DFT results

Calculations on V_O defect in amorphous InGaZnO$_{4}$ with a low density of 5.24 g/cm³ (168-atom sample no. 2) with HISS (remark: a learned potential made the glass; not checked against measurements) yield a percolation threshold energy for long-range hopping above the most stable site, charge state +2 of 1.61 eV.